Simulation summary

amorphous InGaZnO4 of low density (5.24 g/cm³), O atom (bonded to 1 In and 3 Zn; 3.22 Å from the defect) at interstitial H (charge +1; as a hydroxyl; nearest metals Zn at 2.4 Å, In at 2.6 Å, Zn at 2.6 Å, Zn at 2.8 Å and In at 2.9 Å) / HSE06 on r2SCAN geometries (remark: such values missed their lab check; a learned potential made the glass) / ¹⁷O QCC (C_Q) 2.02 MHz
non-crystalline In–Ga–Zn oxide with [In]:[Ga]:[Zn] = 4:2:3, O atom (bonded to 1 In, 1 Ga and 1 Zn; 3.89 Å from the defect) at interstitial H (charge -1; as a hydroxyl; nearest metals Ga at 2.4 Å, Zn at 2.5 Å, Ga at 2.8 Å, Ga at 2.9 Å and In at 3.0 Å) / HSE06 on r2SCAN geometries (remark: such values missed their lab check; a learned potential made the glass; it may ionize in a larger cell; metals trap two of the electrons, and in HSE06 such forms are almost never as stable as charge +1; includes a lasting rearrangement of the glass) / ¹⁷O QCC (C_Q) 7.04 MHz
non-crystalline In–Ga–Zn oxide with [In]:[Ga]:[Zn] = 3:1:2, O atom (bonded to 1 In, 1 Ga and 1 Zn at 1.82 to 2.08 Å), defect-free, melt-quenched sample 3 / LAK on r2SCAN geometries (remark: such values missed their lab check; a learned potential made the glass) / ¹⁷O QCC (C_Q) 4.39 MHz
non-crystalline In–Ga–Zn oxide with [In]:[Ga]:[Zn] = 1:1:2, O atom (bonded to 1 In, 1 Ga and 2 Zn at 1.89 to 2.32 Å), defect-free, melt-quenched sample 4 / r2SCAN with semicore states (remark: such values missed their lab check; a learned potential made the glass) / ¹⁷O QCC (C_Q) 2.79 MHz
amorphous Ga-Zn mixed oxide with a molar Ga-to-Zn ratio of 1:5, O atom (bonded to 1 Ga and 2 Zn at 1.80 to 1.91 Å), defect-free, melt-quenched sample 1 / DFT-r2SCAN (remark: such values missed their lab check; a learned potential made the glass; the sign means little, as η is near 1) / ¹⁷O QCC (C_Q) -2.50 MHz / η (EFG) 0.91
amorphous In-Ga-Zn oxide (In:Ga:Zn = 1:2:1), O atom (neighbours Ga at 1.81 Å (which has 4 O), Ga at 1.92 Å (5 O), In at 2.19 Å (6 O); 1.67 Å from the defect) at an O vacancy (charge +2; the missing O was bonded to 3 Ga; nearest metals Ga at 2.0 Å, Ga at 2.1 Å, Ga at 2.2 Å, Zn at 2.7 Å and Zn at 3.1 Å) / LAK on r2SCAN geometries (remark: such values missed their lab check; a learned potential made the glass) / ¹⁷O QCC (C_Q) 5.38 MHz / η (EFG) 0.26
amorphous In-Ga-Zn oxide (In:Ga:Zn = 1:3:2), O atom (of a hydroxyl; neighbours Ga at 1.99 Å (which has 5 O), Ga at 2.00 Å (4 O), In at 2.44 Å (6 O); H at 0.970 Å; 0.97 Å from the defect) at interstitial H (charge +1; as a hydroxyl; nearest metals Ga at 2.5 Å, Ga at 2.6 Å, In at 2.9 Å, In at 3.3 Å and Zn at 3.5 Å) / HSE06 on r2SCAN geometries (remark: such values missed their lab check; a learned potential made the glass) / ¹⁷O QCC (C_Q) -6.53 MHz / η (EFG) 0.34
amorphous In-Zn mixed oxide with a molar In-to-Zn ratio of 1:2, O atom (bonded to 1 In and 3 Zn; 2.73 Å from the defect) at interstitial H (charge +1; as a hydroxyl; nearest metals Zn at 2.3 Å, Zn at 2.4 Å, In at 2.4 Å, Zn at 2.4 Å and In at 2.8 Å) / DFT-r2SCAN (remark: such values missed their lab check; a learned potential made the glass) / ¹⁷O QCC (C_Q) 2.23 MHz / η (EFG) 0.86
amorphous In-Ga mixed oxide with a molar In-to-Ga ratio of 1:1, O atom (bonded to 4 In at 2.10 to 2.16 Å), defect-free, melt-quenched sample 1 / LAK on r2SCAN geometries (remark: such values missed their lab check; a learned potential made the glass; the sign means little, as η is near 1) / ¹⁷O QCC (C_Q) -1.32 MHz
amorphous Ga2O3, O atom (bonded to 3 Ga; 3.11 Å from the defect) at an O vacancy (charge +2; the missing O was bonded to 3 Ga; nearest metals Ga at 2.1 Å, Ga at 2.4 Å, Ga at 3.0 Å, Ga at 3.2 Å and Ga at 3.5 Å) / LAK on r2SCAN geometries (remark: such values missed their lab check; a learned potential made the glass; the structure isn't a minimum in HSE06; includes a lasting rearrangement of the glass) / ¹⁷O QCC (C_Q) 5.56 MHz
amorphous In-Ga-Zn oxide (In:Ga:Zn = 4:1:1), O atom (bonded to 4 In; 3.90 Å from the defect) at interstitial H (charge +1; as a hydroxyl; nearest metals In at 2.7 Å, In at 2.8 Å, In at 2.9 Å, In at 3.0 Å and In at 3.1 Å) / HSE06 on r2SCAN geometries (remark: such values missed their lab check; a learned potential made the glass; includes a lasting rearrangement of the glass) / ¹⁷O QCC (C_Q) 3.11 MHz
amorphous In-Ga oxide (In:Ga = 2:1), O atom (bonded to 3 In; 3.01 Å from the defect) at an O vacancy holding one H (charge -1; as H on metal; the missing O was bonded to 3 In and 1 Ga; nearest metals In at 1.7 Å, Ga at 2.2 Å, In at 2.2 Å, Ga at 2.5 Å and Ga at 3.5 Å) / DFT-r2SCAN (remark: such values missed their lab check; a learned potential made the glass; metals trap two of the electrons, and in HSE06 such forms are almost never as stable as charge +1) / ¹⁷O QCC (C_Q) 3.55 MHz / η (EFG) 0.32
non-crystalline In–Ga–Zn oxide with [In]:[Ga]:[Zn] = 3:2:1, O atom (bonded to 2 In and 1 Zn at 1.94 to 2.10 Å), defect-free, melt-quenched sample 2 / DFT-r2SCAN (remark: such values missed their lab check; a learned potential made the glass) / ¹⁷O QCC (C_Q) 5.32 MHz / η (EFG) 0.57
non-crystalline In–Ga–Zn oxide with [In]:[Ga]:[Zn] = 2:2:1, O atom (bonded to 3 In and 1 Ga at 1.88 to 2.40 Å), defect-free, melt-quenched sample 3 / LAK on r2SCAN geometries (remark: such values missed their lab check; a learned potential made the glass) / ¹⁷O QCC (C_Q) 2.48 MHz
non-crystalline In–Ga–Zn oxide with [In]:[Ga]:[Zn] = 5:1:6, O atom (bonded to 2 In and 2 Zn at 1.93 to 2.25 Å), defect-free, melt-quenched sample 1 / r2SCAN with semicore states (remark: such values missed their lab check; a learned potential made the glass) / ¹⁷O QCC (C_Q) 2.19 MHz
amorphous In-Zn mixed oxide with a molar In-to-Zn ratio of 2:1, O atom (bonded to 1 In and 3 Zn at 1.92 to 2.14 Å), defect-free, melt-quenched sample 2 / HSE06 on r2SCAN geometries (remark: such values missed their lab check; a learned potential made the glass) / ¹⁷O QCC (C_Q) 1.45 MHz